Computed values

Q: What does r2SCAN molecular dynamics give for the recoil ejection of HfCl from the surface of chlorinated monoclinic HfO2(-111), with 2.3 terminal Cl and 6.9 bridging Cl per nm² (kick along the outward normal to the group HfCl as a whole with ligands that it shared with its neighbours, which has 6 Hf-O, 1 Hf-Cl and 1 Cl-Hf bonds to the surface and whose Hf lies 2.88 Å below the highest atom, 1.31 nm² cell at 0 K) (remark: not checked against measurements)?
A: The estimated final outward KE of escaped HfCl3O following a recoil of 16.31 eV is 0.90 eV, the estimated final outward KE of escaped HfCl3O following a recoil of 17.21 eV is 1.47 eV, the estimated final outward KE of escaped HfCl3O following a recoil of 20.89 eV is 3.09 eV and the estimated final outward KE of escaped HfCl3O following a recoil of 29.3 eV is 9.08 eV.